r2SCAN+D4 predicts that Be5Cd3S4Se4 [P3m1, #156] (at p = 8 GPa) has a directionally averaged hole effective mass (harmonic mean) of 0.429 m0.
DFT (PBEsol) gives B2 magnesia a directionally averaged hole effective mass (harmonic mean) of 1.144 m0.
r2SCAN meta-GGA gives MnMg2CaSe4 [Fmmm, #69] (remark: doubtful) a directionally averaged hole effective mass (harmonic mean) of 0.743 m0.
DFT-LDA predicts that CO2 (carbon dioxide) [Cmce, #64] (at p = 1 GPa) has a directionally averaged hole effective mass (harmonic mean) of 2.071 m0.
DFT-LDA predicts that Ag3BrI2 [Imm2, #44] has a directionally averaged hole effective mass (harmonic mean) of 0.371 m0.
r2SCAN meta-GGA gives ZnLiNaS2 [P3m1, #156] (cell parameters taken from NaLiZnSe2) a directionally averaged hole effective mass (harmonic mean) of 0.794 m0.
r2SCAN meta-GGA gives BeCd3S2Te2 [Pm, #6] ((001) plane strained biaxially by +0.75%) a directionally averaged hole effective mass (harmonic mean) of 0.302 m0, an elastic strain energy of 0.712 meV per atom and an avg. in-plane stress (+ = tension) of 0.696 GPa.
PBEsol+D3(BJ) predicts that NaHS [Pmc21] (remark: doubtful) has a directionally averaged hole effective mass (harmonic mean) of 1.670 m0.